Computed values

formula  functional  remark  result
monolayer BiOCl stacked on monolayer Sb2Te3  HSE06 with r²SCAN's spin-orbit shift  -  calculated bandgap of Sb2Te3 0.718 eV; calculated bandgap of BiOCl 3.51 eV
monolayer MoSTe stacked on monolayer PtTe2  HSE06 with r²SCAN's spin-orbit shift  -  calculated bandgap of PtTe2 0.646 eV; calculated bandgap of MoSTe 1.49 eV
monolayer HfSSe stacked on monolayer MoSe2  HSE06 with r²SCAN's spin-orbit shift  -  calculated bandgap of MoSe2 1.79 eV; calculated bandgap of HfSSe 1.41 eV
Mg(OH)2 on SnSe2  HSE06 with r²SCAN's spin-orbit shift  unreliable, as it has next to no gap  calculated bandgap of SnSe2 1.45 eV; calculated bandgap of Mg(OH)2 4.69 eV
monolayer ZrNBr stacked on monolayer SnS  HSE06 with r²SCAN's spin-orbit shift  -  calculated bandgap of SnS 2.13 eV; calculated bandgap of ZrNBr 2.58 eV
monolayer WSTe stacked on monolayer ZrNI  HSE06 with r²SCAN's spin-orbit shift  unreliable, as it has next to no gap  calculated bandgap of ZrNI 1.17 eV; calculated bandgap of WSTe 1.65 eV
monolayer InOBr stacked on monolayer InSe  HSE06 with r²SCAN's spin-orbit shift  -  calculated bandgap of InSe 2.39 eV; calculated bandgap of InOBr 3.65 eV
monolayer CF stacked on monolayer ZrSSe  HSE06 with r²SCAN's spin-orbit shift  -  calculated bandgap of ZrSSe 1.38 eV; calculated bandgap of CF 4.91 eV
monolayer CF stacked on monolayer PdSe2  HSE06 with r²SCAN's spin-orbit shift  -  calculated bandgap of PdSe2 2.25 eV; calculated bandgap of CF 4.91 eV
InOCl on MgAl2S4  HSE06 with r²SCAN's spin-orbit shift  -  calculated bandgap of MgAl2S4 3.02 eV; calculated bandgap of InOCl 4.25 eV
monolayer MgI2 stacked on monolayer InSe  HSE06 with r²SCAN's spin-orbit shift  -  calculated bandgap of InSe 2.39 eV; calculated bandgap of MgI2 4.25 eV
WS2 on WSi2N4  HSE06 with r²SCAN's spin-orbit shift  -  calculated bandgap of WSi2N4 2.73 eV; calculated bandgap of WS2 2.04 eV
monolayer CaI2 stacked on monolayer GaSe  HSE06 with r²SCAN's spin-orbit shift  -  calculated bandgap of GaSe 2.98 eV; calculated bandgap of CaI2 4.65 eV
monolayer ZrNCl stacked on monolayer GeS  HSE06 with r²SCAN's spin-orbit shift  -  calculated bandgap of GeS 2.38 eV; calculated bandgap of ZrNCl 2.88 eV
monolayer Sb2Te2Se stacked on monolayer GeS  HSE06 with r²SCAN's spin-orbit shift  -  calculated bandgap of GeS 2.38 eV; calculated bandgap of Sb2Te2Se 0.762 eV
monolayer MgBr2 stacked on monolayer CdPSe3  HSE06 with r²SCAN's spin-orbit shift  -  calculated bandgap of CdPSe3 2.37 eV; calculated bandgap of MgBr2 5.90 eV